Simulation summary

Y$_{3}$Te$_{4}$ (space group Pbam) by r2SCAN+rVV10 => Y 4d contribution to N(E$_{F}$) in states per eV per Y atom 0.52, Te 5s contribution to N(E$_{F}$) in states per eV per Te atom 0.002, Te 5p contribution to N(E$_{F}$) in states per eV per Te atom 0.041
Rh$_{5}$IrS$_{8}$ (space group F-43m) by r2SCAN => Rh 4d contribution to N(E$_{F}$) in states per eV per Rh atom 0.47, Ir 5d contribution to N(E$_{F}$) in states per eV per Ir atom 0.78, S 3p contribution to N(E$_{F}$) in states per eV per S atom 0.27
LaRuGeO (space group P4/nmm) by r2SCAN+rVV10 => La 5d contribution to N(E$_{F}$) in states per eV per La atom 0.13, La 4f contribution to N(E$_{F}$) in states per eV per La atom 0.041, Ru 4d contribution to N(E$_{F}$) in states per eV per Ru atom 0.98, Ge 4s contribution to N(E$_{F}$) in states per eV per Ge atom 0.041, Ge 4p contribution to N(E$_{F}$) in states per eV per Ge atom 0.35, O 2p contribution to N(E$_{F}$) in states per eV per O atom 0.045
VTeSe (space group C2/m) by r2SCAN+rVV10 => V 3d contribution to N(E$_{F}$) in states per eV per V atom 0.71, Te 5s contribution to N(E$_{F}$) in states per eV per Te atom 0.005, Te 5p contribution to N(E$_{F}$) in states per eV per Te atom 0.32, Se 4p contribution to N(E$_{F}$) in states per eV per Se atom 0.11
Rh$_{8}$Zn$_{5}$B$_{4}$ (space group Cmmm) by r2SCAN => Rh 4d contribution to N(E$_{F}$) in states per eV per Rh atom 0.30, Zn 3d contribution to N(E$_{F}$) in states per eV per Zn atom 0.009, B 2p contribution to N(E$_{F}$) in states per eV per B atom 0.13
SrLa$_{4}$Al$_{5}$ (space group P4/mmm) by r2SCAN => Sr 4d contribution to N(E$_{F}$) in states per eV per Sr atom 0.66, La 5d contribution to N(E$_{F}$) in states per eV per La atom 0.49, La 4f contribution to N(E$_{F}$) in states per eV per La atom 0.065, Al 3p contribution to N(E$_{F}$) in states per eV per Al atom 0.28
NaInGe (space group F-43m) by r2SCAN => In 5s contribution to N(E$_{F}$) in states per eV per In atom 0.00, In 5p contribution to N(E$_{F}$) in states per eV per In atom 0.005, Ge 4s contribution to N(E$_{F}$) in states per eV per Ge atom 0.00, Ge 4p contribution to N(E$_{F}$) in states per eV per Ge atom 0.027
La$_{3}$Ni$_{8}$Au (space group R3m) by r2SCAN => La 5d contribution to N(E$_{F}$) in states per eV per La atom 0.32, La 4f contribution to N(E$_{F}$) in states per eV per La atom 0.033, Ni 3d contribution to N(E$_{F}$) in states per eV per Ni atom 0.54, Au 5d contribution to N(E$_{F}$) in states per eV per Au atom 0.040